Simulation summary

single Al atom on freestanding monolayer 1H-MoS₂ with one Mo and its six coordinating S atoms removed, adsorbed state, 74-atom supercell of the sheet / HSE06+rVV10 on r2SCAN+rVV10 geometries / highest occupied eigenvalue aligned to the electrostatic vacuum potential on the atom's side -6.24 eV / E_LUMO − E_vac (atom side) -5.38 eV
amorphous InGaZnO4, H atom (neighbours In at 1.80 Å (which has 5 O), In at 2.25 Å (5 O), In at 2.35 Å (5 O); nearest O at 2.28 and 2.45 Å) at an O vacancy holding one H (charge -1; as H on metal; the missing O was bonded to 3 In and 1 Ga; nearest metals Ga at 1.5 Å, Zn at 1.9 Å, Ga at 2.2 Å, Zn at 3.2 Å and Ga at 3.3 Å) / r2SCAN meta-GGA (remark: such values missed their lab check, which had only other elements; a learned potential made the glass; metals trap two of the electrons, and in HSE06 such forms are almost never as stable as charge +1) / NQCC C_Q for ²H 0.041 MHz / electric field gradient asymmetry parameter 0.13
decomposition of surface-bound AlH₃Cl to surface-bound AlH₃ and chlorine adatom on Ru(0001) / r2SCAN+rVV10//rev-vdW-DF2 (remark: the same calculation in rev-vdW-DF2 missed its lab check; DFT didn't follow the whole path) / E_TS − E_IS, with the adsorbed reactant as initial state 0.86 eV
Mo_4 cluster on α-cristobalite SiO₂(101) (4.9 NH₂/nm²), non-reacted adsorption configuration / HSE06+D3(BJ)//r2SCAN+rVV10 (remark: the same calculation in r2SCAN+rVV10 missed its lab check; may include a change of the surface itself; the surface is metastable, as it has a lower form) / energy of the heaped or upright form less the flat-lying form -0.25 eV
C2/m β-Ga₂O₃ with 4.17% Nb-for-Ga substitution (1.6×10²¹ dopants per cm³), neutral dopant in a periodic supercell, site coordinated by 6 O, undoped r2SCAN lattice parameters, C_s site symmetry, without SOC / TASK on r2SCAN geometries (remark: the same calculation in HSE06 missed its lab check; dopant states pin the Fermi level, so the carrier count is an estimate) / optical mass for E ∥ a in the rigid-band model of the undoped crystal at matched electron density 0.354 m_0 / conductivity effective mass along b for the undoped host with rigid bands filled to the same electron concentration 0.344 m_0 / Drude optical mass along a × b for the undoped host bands rigidly filled with the same number of conduction electrons 0.334 m_0
Hf on Mo's site in free-standing monolayer 2H-MoS2 / HSE06 hybrid DFT (remark: such values missed their lab check) / (+1/0) CTL above the VBM -0.01 eV / (+1/0) CTL below the CBM 2.23 eV / (+1/0) transition level referenced to vacuum -6.38 eV / (0/-1) CTL above the VBM 0.90 eV / (0/-1) CTL below the CBM 1.33 eV / (0/-1) transition level referenced to vacuum -5.48 eV
bare m-HfO₂(001) surface, ordered monolayer of the sulfonic acid C8H18O3S (R-SO3H → RSO3* + H*, R = octyl, H* on a surface anion), surface density 2.53 molecules per nm², 2 in each cell / optB88-vdW on rev-vdW-DF2 geometries (remark: not checked against measurements; includes a rearrangement of the surface) / monolayer formation energy per molecule from the uncoated substrate and the vapor (negative values favorable) -3.90 eV
clean Si(100)-p(2×2) with buckled dimers, C atom (in C3H9Si; bonded to 3 H and Si; one of 3 alike) of reacted SiMe3(OH) (split into C3H9Si (on Si) and OH (on Si)), coverage 0.85 × 10¹⁴ cm⁻² / PBEsol ΔSCF on r2SCAN+rVV10 geometries (remark: not checked against measurements; other products may be lower) / core-level C 1s binding-energy shift (relative to C bonded to 3 H and Si in gaseous SiMe3(OH)) -0.83 eV